Calculated properties

the Hf site occupied by La in a stack of amorphous HfO<sub>2</sub> between two TiN(001) contacts (interface 1, 2.5 Å from the electrode's outermost plane, site bonded to 1 N and 5 O, 8.6×10¹³ /cm²) was studied in LAK (remark: one site in one model; includes a wider rearrangement of the stack; another form of the defect shifts it differently; only its sign was checked against measurements), where its electron injection barrier shift (positive = EWF increase) equals 0.40 eV.

substitutional Al at the N site in an amorphous Ta<sub>2</sub>O<sub>5</sub> stack between TiN(001) electrodes with 5.2 extra O/nm² (1.5 Å from the electrode's outer plane at interface 1, at a site bonded to 5 Ti, 8.6×10¹³ per cm²) was studied in r2SCAN (remark: one site in one model; the defect moves or rebonds away from this site; includes a wider rearrangement of the stack; only its sign was checked against measurements), where its electron injection barrier shift (positive = EWF increase) equals -0.51 eV.

Cl_i in a supercell of m-HfO<sub>2</sub>(001) between Ti<sub>3</sub>AlC(001) electrode slabs (interface #1, 1.9 Å from the electrode's outermost atomic layer, 7.5×10¹³/cm²) was studied in HSE06 (remark: one site in one model; another form of the defect shifts it differently; includes a false magnetism of the electrode; only its sign was checked against measurements), where its electron injection barrier shift (positive = EWF increase) equals -0.05 eV.

Within HSE06, interstitial H atom in a symmetric Ru(0001)/amorphous HfO<sub>2</sub>/Ru(0001) structure (4.2 Å from the electrode's outer plane at interface 1, in the amorphous HfO<sub>2</sub>, 10.5×10¹³ per cm²) (remark: one site in one model; run without spin; only its sign was checked against measurements) is found to have an electron injection barrier shift (positive = EWF increase) of -0.35 eV.